DFT results

Q: What does DFT-r2SCAN give for a neutral Ni vacancy in L10 NiFe (P4/mmm) (32-atom cell)?
A: The average outward displacement of the defect's nearest neighbors is -0.018 Å and the greatest distance moved by any host atom is 0.029 Å.

Task: estimate the rev-vdW-DF2 result for Va_Sb× in SnSb2Te4 (R-3m) (28-atom supercell).
Answer: average outward displacement of the defect's nearest neighbors -0.024 Å and greatest distance moved by any host atom 0.229 Å

Q: What does DFT-PBEsol give for a neutral W-on-Mo antisite in WMoSi4 (C2/m) (36-atom cell)?
A: The average outward displacement of the defect's nearest neighbors is 0.003 Å and the greatest distance moved by any host atom is 0.004 Å.

Task: estimate the DFT-PBE result for P_N× in GaAlNP (Pmm2) (biaxially strained by -0.5% in the (001) plane (tetragonal {001}), cell of 32 atoms).
Answer: average outward displacement of the defect's nearest neighbors 0.321 Å and greatest distance moved by any host atom 0.377 Å

Q: What does DFT-PBE give for a neutral P vacancy (site 2 of 2) in Ga4P3As (P-4m2) (32-atom cell)?
A: The average outward displacement of the defect's nearest neighbors is -0.121 Å and the greatest distance moved by any host atom is 0.133 Å.

Q: What does DFT-r2SCAN give for C_Ge× (next to 3 C) in Ge3C (R3m) (28-atom supercell)?
A: The average outward displacement of the defect's nearest neighbors is -0.450 Å and the greatest distance moved by any host atom is 0.454 Å.

Q: What does DFT-PBE give for Va_O× (next to 3 Ga) in indium gallium zinc oxide (R3m) (28-atom supercell)?
A: The average outward displacement of the defect's nearest neighbors is -0.083 Å and the greatest distance moved by any host atom is 0.099 Å.

Q: What does DFT-r2SCAN give for a neutral Sc vacancy in MgScGaO4 (R3m) (28-atom cell)?
A: The average outward displacement of the defect's nearest neighbors is 0.246 Å and the greatest distance moved by any host atom is 0.366 Å.

Q: What does DFT-PBE give for Nb_Al× (site 1 of 6) in TiTa2NbAl12 (Pmmm) (32-atom supercell)?
A: The average outward displacement of the defect's nearest neighbors is 0.020 Å and the greatest distance moved by any host atom is 0.067 Å.

Task: estimate the DFT-PBE result for a neutral Si vacancy (next to 4 Si) in GeSi7 (P-43m) (32-atom cell).
Answer: average outward displacement of the defect's nearest neighbors -0.291 Å and greatest distance moved by any host atom 0.449 Å

Q: What does DFT-r2SCAN give for Va_N× (site 2 of 3) in YSc5N6 (P-3m1) (36-atom supercell)?
A: The average outward displacement of the defect's nearest neighbors is 0.106 Å and the greatest distance moved by any host atom is 0.107 Å.

Task: estimate the DFT-PBE result for Va_Ta× in GaTaC2 (R3m) (28-atom supercell).
Answer: average outward displacement of the defect's nearest neighbors 0.243 Å and greatest distance moved by any host atom 0.450 Å